First-principles data

* ZrCl4 [P2/c], (110) surface, ending in Cl over Cl: r2SCAN+rVV10 surface energy 0.1 J/m2
* Rb5GeP3(100) surface [Pnma], Rb termination above Rb: r2SCAN+rVV10 (remark: The ionisation energy lies outside the usual range, so it may be wrong) surface energy 0.3 J/m2